{"formula": "Sn2Zn3CdO8", "sg": "Imm2, orthorhombic", "case": "V_{O}^{0} (next to 1 Cd, 1 Sn and 2 Zn), pure-element reservoirs, 28-atom supercell", "xc": "vdW-DF-cx", "remark": "doubtful: it includes the strain energy of another functional's geometry", "E_f [eV]": 3.18}